near-interfacial H_i defect in the SiO2-on-Si(001) structure (model #3), 8.3 Å into the Si from interface 1, bonded to 2 Si at charge +1, bonded to 1 Si at charge -1 by HSE06 (remark: one site in one model) -> integrated spin density in charge state +1 0.00 μ_B, H–Si bond length, the shortest bond of the H atom, in charge state +1 1.589 angstrom, IAO-based partial atomic charge on H at total charge +1 -0.13 e
an O vacancy with added NH near the interface of amorphous SiO2 on amorphous InGaZnO4 (model 2), 2.3 Å into the amorphous InGaZnO4 from interface 1 by HSE06 (remark: one site in one model; the passivant doesn't stay bonded at the defect) -> integrated spin density in charge state +2 0.00 μ_B
interstitial H near the interface of SiO2 with the ±c faces of 4H-SiC, 1.6 Å into the amorphous SiO2 from interface 1, the Si face, (0001), of 4H-SiC against SiO2, bonded to 1 O at charge +1, bonded to 1 Si at charge -1 by HSE06 (remark: one site in one model; the H stays a proton, with its electrons on the stack's own atoms) -> integrated spin density in charge state 0 1 μ_B, H–O bond length, the shortest bond of the H atom, in charge state 0 0.988 angstrom, IAO-based partial atomic charge on H at total charge 0 0.41 e, highest Hirshfeld atomic spin density, on Si, q = 0 0.19 μ_B
interstitial H near the interface of amorphous Al2O3 on amorphous InGaZnO4, 4.7 Å into the amorphous InGaZnO4 from interface 1, bonded to 1 O at charge +1, bonded to 1 In + 1 Zn at charge -1 by HSE06 (remark: one site in one model; its depth differs with its charge) -> integrated spin density in charge state -1 0.00 μ_B, H–Zn bond length, the shortest bond of the H atom, in charge state -1 1.813 angstrom, IAO-based partial atomic charge on H at total charge -1 -0.35 e